Within DFT-r2SCAN, Ir2Ga3 (space group P-3m1) is found to have a ρ$_{calc}$ of 12.53 g/cc, a decomposition energy (negative if stable) of 86 meV per atom, an energy of cohesion of 4.97 eV per atom and a density of states at the Fermi level of 0.55 per eV per atom.

Mo3Te2Se4 (space group Cm) was studied in r2SCAN+rVV10, where its ρ$_{calc}$ equals 7.00 g/cc, its decomposition energy (negative if stable) equals 16 meV per atom and its energy of cohesion equals 4.35 eV per atom.

Ga$_4$HgP$_4$Se (space group No. 160) was studied in DFT-r2SCAN, where its ρ$_{calc}$ equals 5.22 g/cc, its decomposition energy (negative if stable) equals 29 meV per atom and its energy of cohesion equals 3.23 eV per atom.

Within DFT-r2SCAN, Sn$_2$Cu$_2$YLa (space group No. 156) is found to have a ρ$_{calc}$ of 7.07 g/cc, an energy of cohesion of 4.40 eV per atom and a density of states at the Fermi level of 0.158 per eV per atom.

Within DFT-r2SCAN, NbTcGa2Al8 (space group P312) is found to have a ρ$_{calc}$ of 4.92 g/cc, a decomposition energy (negative if stable) of 78 meV per atom, an energy of cohesion of 4.18 eV per atom and a density of states at the Fermi level of 0.18 per eV per atom.

WInYBaO$_6$ (space group No. 160) was studied in DFT-r2SCAN, where its ρ$_{calc}$ equals 7.03 g/cc, its decomposition energy (negative if stable) equals 122 meV per atom and its energy of cohesion equals 6.09 eV per atom.

Within r2SCAN+U, CdMnIn4O8 (space group F-43m) is found to have a ρ$_{calc}$ of 6.59 g/cc and a decomposition energy (negative if stable) of 4 meV per atom.

Cu$_3$NiTi (space group No. 8) was studied in DFT-r2SCAN, where its ρ$_{calc}$ equals 8.23 g/cc, its energy of cohesion equals 4.38 eV per atom and its density of states at the Fermi level equals 0.378 per eV per atom.

Within DFT-r2SCAN, LuCa$_2$S$_3$ (space group No. 164) is found to have a ρ$_{calc}$ of 4.52 g/cc, a decomposition energy (negative if stable) of 8 meV per atom, an energy of cohesion of 5.22 eV per atom and a density of states at the Fermi level of 0.20 per eV per atom.

Within r2SCAN+rVV10, zircon-type scandium vanadate (space group No. 141) is found to have a ρ$_{calc}$ of 3.81 g/cc, a decomposition energy (negative if stable) of -81 meV per atom and an energy of cohesion of 6.61 eV per atom. Experiment gives it a density of 3600 kg/m³.

Fe$_2$Ba$_2$SiO$_7$ (space group No. 35) was studied in r2SCAN+U, where its ρ$_{calc}$ equals 4.61 g/cc and its decomposition energy (negative if stable) equals 26 meV per atom.

Within r2SCAN+U, NH$_4$CuSO$_3$ (space group No. 148) is found to have a ρ$_{calc}$ of 2.58 g/cc and a decomposition energy (negative if stable) of 75 meV per atom. Experimentally, NH4CuSO3 (hexagonal, R-3m) has a density of 2.73 g/cm³ (directly measured density).

Within r2SCAN+rVV10, Ga$_2$NiNa (space group No. 63) is found to have a ρ$_{calc}$ of 5.17 g/cc, a decomposition energy (negative if stable) of 127 meV per atom, an energy of cohesion of 3.22 eV per atom and a density of states at the Fermi level of 0.29 per eV per atom.

Within DFT-r2SCAN, PtHfGe (space group No. 62) is found to have a ρ$_{calc}$ of 14.71 g/cc, an energy of cohesion of 6.27 eV per atom and a density of states at the Fermi level of 0.05 per eV per atom.

Li2Ge2S5 (space group Pmm2) was studied in r2SCAN+D4, where its ρ$_{calc}$ equals 2.81 g/cc and its decomposition energy (negative if stable) equals 24 meV per atom.

Within DFT-r2SCAN, TiZr$_2$N$_4$ (space group No. 227) is found to have a ρ$_{calc}$ of 5.32 g/cc and an energy of cohesion of 6.66 eV per atom.

Within DFT-r2SCAN, Na4Li2GeSbS2 (space group I4/mmm) is found to have a ρ$_{calc}$ of 2.93 g/cc, a decomposition energy (negative if stable) of 146 meV per atom, an energy of cohesion of 2.84 eV per atom and a density of states at the Fermi level of 0.18 per eV per atom.

Mg$_3$Si$_2$O$_5$Cl$_4$ (space group No. 157) was studied in r2SCAN+U+rVV10, where its ρ$_{calc}$ equals 2.79 g/cc.

Within DFT-r2SCAN, CuNaO (space group No. 12) is found to have a ρ$_{calc}$ of 3.43 g/cc and an energy of cohesion of 3.64 eV per atom.

Within DFT-PBEsol, Rh$_2$BaGe$_2$ (space group No. 139) is found to have a ρ$_{calc}$ of 7.93 g/cc, a decomposition energy (negative if stable) of -71 meV per atom and a density of states at the Fermi level of 0.26 per eV per atom.

Within r2SCAN+rVV10, Ni$_3$Mg$_2$Ge (space group No. 166) is found to have a ρ$_{calc}$ of 6.19 g/cc, a decomposition energy (negative if stable) of -55 meV per atom, an energy of cohesion of 4.08 eV per atom and a density of states at the Fermi level of 0.37 per eV per atom.

orthorhombic germanium monosulfide (space group No. 62) was studied in r2SCAN+D4, where its ρ$_{calc}$ equals 3.99 g/cc and its decomposition energy (negative if stable) equals 32 meV per atom. Experimentally, GeS (Pnma) has a density of 4.24 g/cm³ (orthorhombic).

Within r2SCAN+rVV10, Sn$_2$TeSe (space group No. 26) is found to have a ρ$_{calc}$ of 6.17 g/cc, a decomposition energy (negative if stable) of 21 meV per atom and an energy of cohesion of 3.39 eV per atom.

Within DFT-r2SCAN, Mg$_2$SiO$_4$ (magnesium orthosilicate) (space group No. 122) is found to have a ρ$_{calc}$ of 3.02 g/cc, a decomposition energy (negative if stable) of 59 meV per atom and an energy of cohesion of 5.80 eV per atom. As measured, Mg2SiO4 (orthorhombic, Pnma) has a density of 3.21 g/cm³ (298 K).